Calculated properties

Zn$_{25}$Be$_2$S$_{26}$ [Imm2] by r²SCAN -> density 4.00 g/cm³, energy above competing phases 49 meV/atom, cohesive energy 3.22 eV/atom
CaLu$_2$O$_4$ [Fd$\bar{3}$m] by r²SCAN -> density 7.20 g/cm³, energy above competing phases 36 meV/atom, cohesive energy 6.80 eV/atom; vs expt.: CaLu2O4 (CaFe2O4 type, Pnma): density = 8.09 g/cm³ (single crystal, X-ray diffraction)
Sc2Co3Ga [R-3m] by r²SCAN -> density 6.39 g/cm³, energy above competing phases 22 meV/atom, cohesive energy 4.57 eV/atom, states at Fermi level 0.69 per eV per atom
CsSe$_4$S$_5$ [P$\bar{1}$] by r²SCAN+rVV10 -> density 3.39 g/cm³, energy above competing phases 34 meV/atom, cohesive energy 2.94 eV/atom
YAg$_4$Sc$_3$S$_8$ [P3m1] by r²SCAN -> density 4.40 g/cm³, energy above competing phases 14 meV/atom, cohesive energy 4.65 eV/atom
Na12(CN2)5 [C2/m] by r²SCAN -> density 2.04 g/cm³, energy above competing phases 27 meV/atom, cohesive energy 4.17 eV/atom, states at Fermi level 0.05 per eV per atom
Sm2TiO5 [Pnma] by HSE -> density 6.27 g/cm³, energy above competing phases -35 meV/atom
CaYNi4 [Immm] by r²SCAN -> density 5.82 g/cm³, energy above competing phases 93 meV/atom, cohesive energy 4.32 eV/atom, states at Fermi level 0.55 per eV per atom
ScNb$_3$O$_6$ [P6$_3$22] by r²SCAN -> density 5.87 g/cm³, energy above competing phases -42 meV/atom, cohesive energy 6.98 eV/atom
ordered Mg$_{0.5}$Zn$_{0.5}$SiN$_2$ [Pc] by r²SCAN -> density 4.02 g/cm³, energy above competing phases -3 meV/atom, cohesive energy 5.12 eV/atom
CsThIr$_4$Ge$_4$ [P4/nmm] by GGA-PBEsol -> density 11.21 g/cm³, energy above competing phases 27 meV/atom, states at Fermi level 0.41 per eV per atom
Lu$_2$Y$_5$N$_6$F$_2$ [R$\bar{3}$m] by r²SCAN+rVV10 -> density 7.27 g/cm³, energy above competing phases 17 meV/atom, cohesive energy 6.55 eV/atom, states at Fermi level 0.13 per eV per atom
TlIn$_6$O$_9$F$_3$ [P1] by r²SCAN -> density 7.42 g/cm³, energy above competing phases 29 meV/atom, cohesive energy 4.25 eV/atom
UTaC$_2$ [Pnma] by r²SCAN -> density 13.78 g/cm³, energy above competing phases 26 meV/atom, cohesive energy 7.74 eV/atom, states at Fermi level 0.61 per eV per atom
NaCd$_{26}$Se$_{26}$At [R3m] by HSEsol -> density 5.64 g/cm³, energy above competing phases 23 meV/atom
Nb6ZnC3Sb2 [Cmcm] by r²SCAN -> density 8.10 g/cm³, energy above competing phases 38 meV/atom, cohesive energy 6.16 eV/atom, states at Fermi level 0.37 per eV per atom
RbKBa5Nb8O26 [P2/m] by r²SCAN -> density 5.08 g/cm³, cohesive energy 6.37 eV/atom
Rb$_2$Th$_4$SbO$_4$(AsO$_4$)$_5$ [C2] by r²SCAN -> density 6.07 g/cm³, energy above competing phases 44 meV/atom, cohesive energy 5.48 eV/atom
Hf$_4$ON [P2$_1$/c] by r²SCAN -> density 13.49 g/cm³, energy above competing phases 41 meV/atom, cohesive energy 7.13 eV/atom, states at Fermi level 0.43 per eV per atom
NiAs-type lanthanum monoiodide by r²SCAN+rVV10 -> density 6.73 g/cm³, cohesive energy 4.13 eV/atom
Nb$_2$N$_3$ [P4$_2$/nmc] by r²SCAN -> density 7.36 g/cm³, energy above competing phases 27 meV/atom, cohesive energy 6.56 eV/atom, states at Fermi level 0.22 per eV per atom
CaMg$_7$B$_{16}$ [P6/mmm] by r²SCAN -> density 2.68 g/cm³, energy above competing phases 78 meV/atom, cohesive energy 4.89 eV/atom, states at Fermi level 0.21 per eV per atom
Ba$_{24}$YTh$_6$PaS$_{56}$ [Amm2] by r²SCAN+rVV10 -> density 4.59 g/cm³, energy above competing phases 4 meV/atom, cohesive energy 5.13 eV/atom
Fe35Ga2Al7Si26 [R-3] by r²SCAN -> density 6.87 g/cm³, energy above competing phases 23 meV/atom, states at Fermi level 0.26 per eV per atom
ScPd$_2$ [P6$_2$22] by r²SCAN+rVV10 -> density 8.75 g/cm³, energy above competing phases 41 meV/atom, cohesive energy 5.23 eV/atom, states at Fermi level 0.45 per eV per atom
BiInTe$_2$ [R$\bar{3}$m] by r²SCAN+rVV10 -> density 7.30 g/cm³, cohesive energy 2.82 eV/atom, states at Fermi level 0.025 per eV per atom
ordered Bi$_2$Te$_{0.5}$Se$_2$S$_{0.5}$ [R$\bar{3}$m] by r²SCAN+rVV10 -> density 7.39 g/cm³, energy above competing phases 25 meV/atom, cohesive energy 3.05 eV/atom
Ca3Ag8NiV16O48 [P4] by r²SCANh -> density 4.09 g/cm³, energy above competing phases 19 meV/atom
VNi3 [P63/mmc] by r²SCAN -> density 8.65 g/cm³, energy above competing phases 18 meV/atom, cohesive energy 4.86 eV/atom, states at Fermi level 0.55 per eV per atom
monoclinic Pt$_3$Si by r²SCAN -> density 17.10 g/cm³, energy above competing phases 72 meV/atom, cohesive energy 5.96 eV/atom, states at Fermi level 0.16 per eV per atom; vs expt.: density = 17.56 g/cm³ (α, low-temperature, GePt3 type)
TiMoTe$_4$ [C2/m] by r²SCAN+D4 -> density 6.66 g/cm³, energy above competing phases 52 meV/atom, states at Fermi level 0.30 per eV per atom
KCa4Ni4Ru8P12 [Cmmm] by r²SCAN -> density 5.28 g/cm³, energy above competing phases 41 meV/atom, cohesive energy 4.96 eV/atom, states at Fermi level 0.36 per eV per atom